Simulation summary

A free-standing 1.05 nm thick (0001) film of VSi2 (P6222) (5 atomic layers, 300 K, current along [10-10]) was studied in PBEsol on rescaled r2SCAN geometries (remark: not checked against measurements), where its width-normalised ballistic conductance for a chemical potential shift of -0.2 eV equals 5.77 G₀/nm, its width-normalised ballistic conductance for a chemical potential shift of -0.1 eV equals 5.67 G₀/nm, its width-normalised ballistic conductance for a chemical potential shift of +0.1 eV equals 5.37 G₀/nm and its width-normalised ballistic conductance for a chemical potential shift of +0.2 eV equals 5.10 G₀/nm.
Within PBEsol + non-self-consistent spin-orbit coupling on rescaled r2SCAN geometries, a free-standing (001) slab, 1.91 nm thick, of orthorhombic RhSi (Pnma) (24 atomic layers thick, terminated on each side by Si 0.93 Å above the next Rh plane before relaxation, current in the [010] direction at 300 K) (remark: not checked against measurements) is found to have a width-normalised ballistic conductance for a chemical potential shift of -0.2 eV of 8.69 G₀/nm, a width-normalised ballistic conductance for a chemical potential shift of -0.1 eV of 7.17 G₀/nm, a width-normalised ballistic conductance for a chemical potential shift of +0.1 eV of 12.5 G₀/nm and a width-normalised ballistic conductance for a chemical potential shift of +0.2 eV of 14.6 G₀/nm.
A free-standing (110) slab, 0.47 nm thick, of cubic TaN (Fm-3m) (3-layer slab at 300 K, current in the [1-10] direction) was studied in PBEsol + non-self-consistent spin-orbit coupling on rescaled r2SCAN geometries (remark: not checked against measurements; functionals differ widely on its moments), where its width-normalised ballistic conductance for a chemical potential shift of -0.2 eV equals 7.34 G₀/nm, its width-normalised ballistic conductance for a chemical potential shift of -0.1 eV equals 6.95 G₀/nm, its width-normalised ballistic conductance for a chemical potential shift of +0.1 eV equals 6.31 G₀/nm and its width-normalised ballistic conductance for a chemical potential shift of +0.2 eV equals 5.91 G₀/nm.
Within RPBE on rescaled r2SCAN geometries, a free-standing (001) slab, 0.71 nm thick, of orthorhombic TiSi2 (Cmcm) (4-layer slab at 300 K, current in the [100] direction) (remark: not checked against measurements) is found to have a ballistic conductance normalised to width of 4.64 G₀/nm, an area-specific ballistic conductance G_bal/A of 0.499 ×10¹⁵ S/m², a ratio of ballistic conductance per cross-sectional area to that of the bulk of 1.40 and a σ/σ_bulk (same constant τ) of 1.17.
A free-standing (101) slab, 0.75 nm thick, of tetragonal CuAl2 (I4/mcm) (12 atomic layers, Al termination top and bottom, bulk-truncated d12(Al–Cu) = 0.34 Å, ordered N adatoms (4.3 nm⁻²) on the top face only, 300 K, I ∥ [1-1-1]) was studied in PBEsol on rescaled r2SCAN geometries (remark: not checked against measurements; partly reconstructed from the ideal cut), where its width-normalised ballistic conductance for a chemical potential shift of -0.2 eV equals 5.33 G₀/nm, its width-normalised ballistic conductance for a chemical potential shift of -0.1 eV equals 4.70 G₀/nm, its width-normalised ballistic conductance for a chemical potential shift of +0.1 eV equals 4.38 G₀/nm and its width-normalised ballistic conductance for a chemical potential shift of +0.2 eV equals 4.39 G₀/nm.
A free-standing 1.09 nm thick (112) film of NbP (I41md) (10 atomic layers, unlike faces with the top one Nb-terminated, with 3.4 O atoms/nm² adsorbed in an ordered layer on the top face, 300 K, current along [11-1]) was studied in PBEsol + non-self-consistent spin-orbit coupling on rescaled r2SCAN geometries (remark: not checked against measurements), where its ballistic conductance normalised to width equals 2.29 G₀/nm, its area-specific ballistic conductance G_bal/A equals 0.163 ×10¹⁵ S/m², its ratio of ballistic conductance per cross-sectional area to that of the bulk equals 4.63 and its σ/σ_bulk (same constant τ) equals 2.64.
Within r2SCAN, a free-standing (10-10) slab, 1.78 nm thick, of hexagonal Ti (P63/mmc) (14-atomic-layer slab, Ti termination on both sides, each cut 0.85 Å above the adjacent layer, 300 K, current ∥ [1-210]) (remark: not checked against measurements; magnetic here, unlike the bulk, perhaps spuriously; functionals differ widely on its moments; the density wasn't fully converged; its bands differ slightly from the self-consistent ones) is found to have a width-normalised ballistic conductance for a chemical potential shift of -0.2 eV of 12.8 G₀/nm, a width-normalised ballistic conductance for a chemical potential shift of -0.1 eV of 12.7 G₀/nm, a width-normalised ballistic conductance for a chemical potential shift of +0.1 eV of 14.3 G₀/nm and a width-normalised ballistic conductance for a chemical potential shift of +0.2 eV of 15.7 G₀/nm.
Within PBEsol + non-self-consistent spin-orbit coupling on rescaled r2SCAN geometries, a free-standing 0.73 nm thick (100) film of PtAl (P213) (6 atomic layers, both faces Al/Pt-terminated and cut 0.92 Å above the next Al/Pt layer, with 4.2 H atoms/nm² adsorbed in an ordered layer on the top face, 300 K, current along the more conductive in-plane <100> axis) (remark: not checked against measurements) is found to have a width-normalised ballistic conductance for a chemical potential shift of -0.2 eV of 4.95 G₀/nm, a width-normalised ballistic conductance for a chemical potential shift of -0.1 eV of 3.97 G₀/nm, a width-normalised ballistic conductance for a chemical potential shift of +0.1 eV of 3.49 G₀/nm and a width-normalised ballistic conductance for a chemical potential shift of +0.2 eV of 3.35 G₀/nm.
Within PBEsol + non-self-consistent spin-orbit coupling on rescaled r2SCAN geometries, a free-standing (10-10) slab, 0.44 nm thick, of trigonal Pd2Al3 (P-3m1) (4 atomic layers thick, Al-terminated top and bottom, current in the [1-210] direction at 300 K) (remark: not checked against measurements; very sensitive to the Fermi level) is found to have a width-normalised ballistic conductance for a chemical potential shift of -0.2 eV of 2.25 G₀/nm, a width-normalised ballistic conductance for a chemical potential shift of -0.1 eV of 1.32 G₀/nm, a width-normalised ballistic conductance for a chemical potential shift of +0.1 eV of 4.59 G₀/nm and a width-normalised ballistic conductance for a chemical potential shift of +0.2 eV of 4.69 G₀/nm.
Within RPBE on rescaled r2SCAN geometries, a free-standing (11-20) slab, 0.85 nm thick, of hexagonal Al3Ir (P63/mmc) (4-layer slab at 300 K, current in the [1-100] direction) (remark: not checked against measurements) is found to have a width-normalised ballistic conductance for a chemical potential shift of -0.2 eV of 5.41 G₀/nm, a width-normalised ballistic conductance for a chemical potential shift of -0.1 eV of 5.47 G₀/nm, a width-normalised ballistic conductance for a chemical potential shift of +0.1 eV of 4.48 G₀/nm and a width-normalised ballistic conductance for a chemical potential shift of +0.2 eV of 4.89 G₀/nm.
Within r2SCAN, a free-standing (10-10) slab, 3.03 nm thick, of hexagonal WC (P-6m2) (thickness: 24 atomic layers, surfaces: nonequivalent, top termination: C, temperature: 300 K, current direction: [1-210]) (remark: not checked against measurements; magnetic here, unlike the bulk, perhaps spuriously; functionals differ widely on its moments; another spin state competes) is found to have a ballistic conductance normalised to width of 16.0 G₀/nm, an area-specific ballistic conductance G_bal/A of 0.410 ×10¹⁵ S/m², a ratio of ballistic conductance per cross-sectional area to that of the bulk of 1.55, a σ/σ_bulk (same constant τ) of 1.69 and a percentage of ballistic conductance carried by majority-spin electrons of 49 %.
Within PBEsol on rescaled r2SCAN geometries, a free-standing (100) slab, 1.07 nm thick, of cubic Cu (Fm-3m) (slab of 6 atomic layers, ordered Cl adlayer (7.8 atoms/nm²) on the top surface, 300 K, transport along [001]) (remark: not checked against measurements) is found to have a ballistic conductance normalised to width of 8.96 G₀/nm, an area-specific ballistic conductance G_bal/A of 0.650 ×10¹⁵ S/m², a ratio of ballistic conductance per cross-sectional area to that of the bulk of 0.581, a σ/σ_bulk (same constant τ) of 0.465 and a ballistic conductance relative to the clean film along the same crystal direction of 0.632.
Within PBEsol + non-self-consistent spin-orbit coupling on rescaled r2SCAN geometries, a free-standing (0001) slab, 3.11 nm thick, of trigonal Pt2Al3 (P-3m1) (30 atomic layers thick, terminated on each side by Al 0.97 Å above the next Pt plane before relaxation, current in the [11-20] direction at 300 K) (remark: not checked against measurements) is found to have a width-normalised ballistic conductance for a chemical potential shift of -0.2 eV of 20.5 G₀/nm, a width-normalised ballistic conductance for a chemical potential shift of -0.1 eV of 19.8 G₀/nm, a width-normalised ballistic conductance for a chemical potential shift of +0.1 eV of 17.5 G₀/nm and a width-normalised ballistic conductance for a chemical potential shift of +0.2 eV of 16.7 G₀/nm.
A free-standing 2.86 nm thick (001) film of Ru2Al3 (I4/mmm) (20 atomic layers, both faces Al-terminated and cut 1.26 Å above the next Ru layer, 300 K, current along [010]) was studied in PBEsol on rescaled r2SCAN geometries (remark: not checked against measurements), where its ballistic conductance normalised to width equals 18.0 G₀/nm, its area-specific ballistic conductance G_bal/A equals 0.490 ×10¹⁵ S/m², its ratio of ballistic conductance per cross-sectional area to that of the bulk equals 0.994 and its σ/σ_bulk (same constant τ) equals 1.01.
Within PBEsol on rescaled r2SCAN geometries, a free-standing (10-10) slab, 1.62 nm thick, of hexagonal NbSi2 (P6222) (23 atomic planes, both surfaces truncated at the Si plane 0.66 Å above the next Si plane, current in the [0001] direction at 300 K) (remark: not checked against measurements) is found to have a width-normalised ballistic conductance for a chemical potential shift of -0.2 eV of 4.74 G₀/nm, a width-normalised ballistic conductance for a chemical potential shift of -0.1 eV of 4.64 G₀/nm, a width-normalised ballistic conductance for a chemical potential shift of +0.1 eV of 5.19 G₀/nm and a width-normalised ballistic conductance for a chemical potential shift of +0.2 eV of 4.40 G₀/nm.
A free-standing (110) slab, 1.14 nm thick, of tetragonal WSi2 (I4/mmm) (slab of 5 atomic layers, ordered N adlayer (5.6 atoms/nm²) on the top surface, 300 K, transport along [1-10]) was studied in PBEsol on rescaled r2SCAN geometries (remark: not checked against measurements), where its ballistic conductance normalised to width equals 7.23 G₀/nm, its area-specific ballistic conductance G_bal/A equals 0.493 ×10¹⁵ S/m², its ratio of ballistic conductance per cross-sectional area to that of the bulk equals 3.59, its σ/σ_bulk (same constant τ) equals 1.51 and its ballistic conductance relative to the clean film along the same crystal direction equals 1.04.
Within PBEsol + non-self-consistent spin-orbit coupling on rescaled r2SCAN geometries, a free-standing (010) slab, 4.71 nm thick, of orthorhombic ZrSi2 (Cmcm) (31 atomic layers thick, terminated on each side by Si 2.14 Å above the next Zr plane before relaxation, current in the [001] direction at 300 K) (remark: not checked against measurements) is found to have a width-normalised ballistic conductance for a chemical potential shift of -0.2 eV of 22.0 G₀/nm, a width-normalised ballistic conductance for a chemical potential shift of -0.1 eV of 22.9 G₀/nm, a width-normalised ballistic conductance for a chemical potential shift of +0.1 eV of 22.5 G₀/nm and a width-normalised ballistic conductance for a chemical potential shift of +0.2 eV of 24.3 G₀/nm.
Within r2SCAN, a free-standing (001) slab, 2.93 nm thick, of tetragonal TaAs (I41md) (20 atomic planes, different top and bottom terminations (top: Ta), 300 K, current flow in the better-conducting in-plane ⟨100⟩ direction) (remark: not checked against measurements; magnetic here, unlike the bulk, perhaps spuriously) is found to have a width-normalised ballistic conductance for a chemical potential shift of -0.2 eV of 10.5 G₀/nm, a width-normalised ballistic conductance for a chemical potential shift of -0.1 eV of 8.52 G₀/nm, a width-normalised ballistic conductance for a chemical potential shift of +0.1 eV of 5.63 G₀/nm and a width-normalised ballistic conductance for a chemical potential shift of +0.2 eV of 5.63 G₀/nm.
Within r2SCAN, a free-standing (112) slab, 1.37 nm thick, of tetragonal Al3Ti (I4/mmm) (D0₂₂ (tI8) phase, 6-atomic-layer film, temperature 300 K, current flowing along [1-10]) (remark: not checked against measurements; magnetic here, unlike the bulk, perhaps spuriously; functionals differ widely on its moments) is found to have a width-normalised ballistic conductance for a chemical potential shift of -0.2 eV of 6.47 G₀/nm, a width-normalised ballistic conductance for a chemical potential shift of -0.1 eV of 5.89 G₀/nm, a width-normalised ballistic conductance for a chemical potential shift of +0.1 eV of 4.90 G₀/nm and a width-normalised ballistic conductance for a chemical potential shift of +0.2 eV of 5.13 G₀/nm.
A free-standing (0001) slab, 0.65 nm thick, of hexagonal Os (P63/mmc) (slab of 3 atomic layers, ordered H adlayer (7.7 atoms/nm²) on the top surface, 300 K, transport along [1-100]) was studied in RPBE on rescaled r2SCAN geometries (remark: not checked against measurements), where its width-normalised ballistic conductance for a chemical potential shift of -0.2 eV equals 10.4 G₀/nm, its width-normalised ballistic conductance for a chemical potential shift of -0.1 eV equals 10.7 G₀/nm, its width-normalised ballistic conductance for a chemical potential shift of +0.1 eV equals 11.3 G₀/nm and its width-normalised ballistic conductance for a chemical potential shift of +0.2 eV equals 11.1 G₀/nm.
Within r2SCAN, a free-standing 0.7 nm thick (110) film of Nb (Im-3m) (3 atomic layers, with 6.4 H atoms/nm² adsorbed in an ordered layer on the top face, 300 K, current along [001]) (remark: not checked against measurements) is found to have a ballistic conductance normalised to width of 12.5 G₀/nm, an area-specific ballistic conductance G_bal/A of 1.37 ×10¹⁵ S/m², a ratio of ballistic conductance per cross-sectional area to that of the bulk of 0.719, a σ/σ_bulk (same constant τ) of 0.674 and a ballistic conductance relative to the clean film along the same crystal direction of 0.809.